Crystal; Space group; Functional; Computed band gap [eV]
WMo3; Immm; HISS; 0.0
ordered YAl0.5Ga0.5O2S; I4mm; rev-vdW-DF2; 2.4